Simulation summary

r2SCAN+rVV10 predicts that the (021) Y3InS6 surface (space group #36) has a surface energy of 0.80 J/m².

r2SCAN predicts that Al4C2SeS (space group I-4) has a shear modulus of 71 GPa and a Young's modulus of 177 GPa.